Simulation summary

Crystal & Space group & System & Method & Remark & Result \\
\hline
tetragonal strontium aluminum niobate (Sr$_{2}$AlNbO$_{6}$) & #123 & - & SevenNet-l3i5+D3(BJ) (machine-learned potential) & - & incompressibility 168 GPa \\
AuCu3-type YSn3 & Pm-3m & - & DFT (LDA) & - & electronic density of states near the Fermi level (within about 0.2 eV) 0.555 states/eV per atom; mean magnitude of the group velocity on the Fermi surface 7.334 10⁵ m/s \\
monoclinic Ta$_{3}$VN$_{5}$ & #8 & - & PBEsol+DMFT & - & highest long-lived on-site d-electron moment in the paramagnetic (PM) phase 0.666 Bohr magnetons; largest instantaneous d-electron local moment 1.803 Bohr magnetons; QP mass enhancement 1.664 \\
TiTaNbCo & F-43m & - & MACE-MPA-0 (machine-learned potential) & without LO-TO splitting & highest-frequency Γ mode without LO–TO splitting 203 1/cm \\
orthorhombic FeCoPtNi & #47 & +1.5% [010] uniaxial strain & DFT-PBEsol & - & lattice constant a 3.560 Å; b 3.662 Å; c-axis lattice parameter 3.668 Å; calculated density 12.80 g/cm3; mean nearest-neighbour distance 2.554 Å; shortest Fe nearest-neighbour distance 2.554 Å \\
Ba4SiF4 & C2/m & - & PET-MAD-S 1.6 (machine-learned potential) & - & Hill shear modulus 9.02 GPa; Young's modulus (Voigt–Reuss–Hill average) 24.67 GPa; VRH Poisson's ratio 0.368; longitudinal sound velocity v$_{l}$ (polycrystalline) 3.241 km s⁻¹; S-wave velocity of the polycrystalline material 1.483 km s⁻¹; Debye temperature from elastic constants 161.2 K \\
orthorhombic FeRh$_{6}$Pd & #25 & - & MACE-MPA-0 (machine-learned potential) & not the ground state & volume 14 A^3/atom \\
rhombohedral Co$_{3}$CuAl$_{3}$ & #160 & uniaxial [0001] strain of +3%, laterally clamped & DFT-r2SCAN & - & net magnetization 0.7 Bohr magnetons per atom \\
monoclinic Al$_{5}$PAs$_{3}$Sb & #5 & C2 site ordering, fraction of unlike pairs = 50% & MACE-MPA-0 (machine-learned potential) & - & longitudinal sound velocity v$_{l}$ (polycrystalline) 5.862 km s⁻¹; S-wave velocity of the polycrystalline material 3.096 km s⁻¹; Debye temperature from elastic constants 358.1 K \\
monoclinic RbNaZnTe$_{2}$ & #15 & - & DFT-HSE06 & - & calculated density 3.955 g/cm3; mean nearest-neighbour distance 2.954 Å; lattice constant a 9.454 Å; b 12.70 Å; c-axis lattice parameter 7.373 Å; angle between the a and c axes of the conventional cell 125.5 deg \\
trigonal HfV$_{3}$Mg$_{2}$C$_{2}$ & #156 & at the lattice parameters of HfV$_{3}$Pb$_{2}$C$_{2}$ & DFT-r2SCAN & - & electronic density of states near the Fermi level (within about 0.2 eV) 0.601 states/eV per atom \\
monoclinic HfTaTeSSe$_{2}$ & #6 & under biaxial strain of +1.2% in the (001) plane & rVV10 & - & electronic density of states near the Fermi level (within about 0.4 eV) 0.495 states/eV per atom; elastic strain energy 2.931 meV/atom; average of the two in-plane principal stresses (tension taken as positive) 1.509 GPa \\